Simulation summary

At the harmonic transition-state theory on optB88-vdW//rev-vdW-DF2 level, the reaction Ru(cymene)(chd)* → Ru(chd)* + cymene* on Ru(10-15) (chd: 1,3-cyclohexadiene, cymene: p-cymene) (remark: the same calculation in rev-vdW-DF2 missed its lab check on barriers; the barrier may be too low, as DFT didn't follow the whole path) shows a log10 of the backward rate constant in s⁻¹ (300 °C, per site at unit coverages) of 2.3.